Simulation summary

[DFT-r2SCAN] alpha-quartz silicon dioxide (P3_221, trigonal), Sn-on-Si substitution neighboring a C-on-O substitution (Sn_{Si}–C_{O}), charge state -1, C1 symmetry: bond length r(C–Si) in the defect centre = 1.783 Å, total spin magnetic moment = 1 Bohr magnetons